Simulation summary

DFT-PBEsol predicts that the C_B–C_B center in h-BN [No. 194] (C2v center of charge +1, computed at the host's experimental unit-cell dimensions) has an average C–N distance over 3 neighbors for the second of the defect's two C atoms of 1.392 Å and an average distance between one of the two defect C atoms and 3 neighboring N atoms of 1.393 Å.